DFT results

## DyTaN2 (dysprosium tantalum nitride) (space group P63/mmc, No. 194), temperature: 300
Boltzmann equation in PET-OMat, on a structure that the potential relaxed and DFT didn't results
remark: without scattering by electrons; metallic, and in good metals electrons carry most of the heat; the lattice part leaves out scattering by electrons, so may be too high
lattice contribution to the thermal conductivity along b at 300 K (Boltzmann transport, ML interatomic potential): 72.71 W/(m K)
phonon thermal conductivity along the c axis at 300 K from the BTE with an ML potential: 26.16 W/(m K)

## Rh5Al3Mn2Be2Se16 (space group P2/m, No. 10), (0 1 1) slab
DFT (r2SCAN) results
specific surface energy: 0.68 J/m^2

## SrSbSe2F (space group Pca21, No. 29)
r2SCAN+rVV10 results
bulk modulus K: 28 GPa

## PtZrO4 (space group Cmmm)
hybrid DFT (HSE06) results
calculated minimum direct band gap: 2.07 eV

## CdCsIBr2 (space group P4/mmm, No. 123), temperature: 600, bands: hse06, doping: 21
Boltzmann transport at a constant relaxation time (r2SCAN's bands fitted to HSE06's, with spin-orbit coupling) results
maximum n-type power factor at 600 K (τ = 10 fs): 4.6 μW/(cm K²)
best-axis power factor S²σ at optimal electron doping at 600 K for a relaxation time of 10 fs: 5.4 μW/(cm K²)
ratio of the maximum n-type power factor along the best axis to the worst-axis power factor at the same carrier concentration and 600 K: 1.3
thermopower at 600 K for hole doping of 10²¹ cm⁻³ within the constant scattering time approximation: 129 μV K⁻¹
conductivity effective mass m*_c at 600 K for a hole concentration of 10²¹ cm⁻³: 1.50 m_e
N_v*K* at 600 K for a hole density of 10²¹ cm⁻³: 2.1

## Mg3BaGeN4 (space group Cm, No. 8)
hybrid DFT (HSE06) results
calculated E_g: 2.72 eV

## RbAg2TaTe4 (rubidium silver tantalum telluride) (space group Pna21, No. 33)
DFT (r2SCAN) results
G: 6 GPa
modulus of elasticity in tension: 16 GPa

## Y2S3 (yttrium sesquisulfide) (space group R-3c, No. 167)
TASK results
calculated E_g: 3.67 eV
observed: Y2S3 (monoclinic, P21/m): band gap = 2.58 eV

## ScWN3 (scandium tungsten nitride) (space group R3c, No. 161), (10-14) slab
DFT (r2SCAN) results
remark: may be polar
specific surface energy: 2.31 J/m^2

## PON (phosphoryl nitride) (space group I41/a, No. 88)
r2SCAN, Reuss's bound at 300 K results
B_R (300 K, r2SCAN): 11.3 GPa
observed: PON (cristobalite-type, I-42d): bulk modulus = 59.8 GPa (single crystal, 298 K, fourth-order Birch-Murnaghan fit to 55 GPa, single-crystal X-ray diffraction)

## half-Heusler InLiSi, gap: G0W0, wavelength: 365, period: 100, width: 30, height: 150
Meep, on r2SCAN with the gap of G0W0 from r2SCAN results
wire grid polariser extinction ratio (ER) at 365 nm: 51.0 dB
wire-grid pass-axis transmission (365 nm): 55 %

## Cs2PbGe (space group I41/a)
hybrid DFT (HSE06) results
calculated minimum direct band gap: 1.19 eV
bandgap calculated with spin–orbit coupling (SOC): 1.06 eV